Simulation summary

Q: What does hybrid DFT (HSE06) give for Sr6AsP2Cl3 (C2/m)?
A: The calculated band gap is 2.1 eV.